DFT results

Within a learned potential, at 300 K with vibrations, on a structure that the potential relaxed and DFT didn't, Dy3Hg3Sn2 (space group Cmcm) is found to have a MLIP atomic volume at 300 K with phonon contributions of 24.66 Å^3/atom. Within a learned potential, at 300 K with vibrations, on a structure that the potential relaxed and DFT didn't, Zr5PdBi3 (space group No. 193) is found to have a MLIP atomic volume at 300 K with phonon contributions of 21.87 Å^3/atom. Within a learned potential, at 300 K with vibrations, on a structure that the potential relaxed and DFT didn't, MgNi3B2 (space group P6222) is found to have a MLIP atomic volume at 300 K with phonon contributions of 10.00 Å^3/atom. Within a learned potential, at 300 K with vibrations, on a structure that the potential relaxed and DFT didn't, Ho2MgZrAs4 (space group No. 123) is found to have a MLIP atomic volume at 300 K with phonon contributions of 22.37 Å^3/atom. Zr3V2Ge3B (space group P63/mcm) was studied in a learned potential, at 300 K with vibrations, on a structure that the potential relaxed and DFT didn't, where its MLIP atomic volume at 300 K with phonon contributions equals 15.75 Å^3/atom. CsKMg2F6 (space group No. 225) was studied in a learned potential, at 300 K with vibrations, on a structure that the potential relaxed and DFT didn't, where its MLIP atomic volume at 300 K with phonon contributions equals 13.82 Å^3/atom. Ce3TiBi5 (space group No. 193) was studied in a learned potential, at 300 K with vibrations, on a structure that the potential relaxed and DFT didn't, where its MLIP atomic volume at 300 K with phonon contributions equals 28.46 Å^3/atom. Co2BeSi (space group No. 225) was studied in a learned potential, at 300 K with vibrations, on a structure that the potential relaxed and DFT didn't, where its MLIP atomic volume at 300 K with phonon contributions equals 9.56 Å^3/atom. Y2TiOs3Al8 (space group Cmcm) was studied in a learned potential, at 300 K with vibrations, on a structure that the potential relaxed and DFT didn't, where its MLIP atomic volume at 300 K with phonon contributions equals 17.07 Å^3/atom. Within a learned potential, at 300 K with vibrations, on a structure that the potential relaxed and DFT didn't, Ir2ZnGe (space group No. 225) is found to have a MLIP atomic volume at 300 K with phonon contributions of 13.75 Å^3/atom. Within a learned potential, at 300 K with vibrations, on a structure that the potential relaxed and DFT didn't, Li4Pd7Ge6 (space group Im-3m) is found to have a MLIP atomic volume at 300 K with phonon contributions of 15.39 Å^3/atom. LiCu4P2 (space group No. 136) was studied in a learned potential, at 300 K with vibrations, on a structure that the potential relaxed and DFT didn't, where its MLIP atomic volume at 300 K with phonon contributions equals 13.71 Å^3/atom.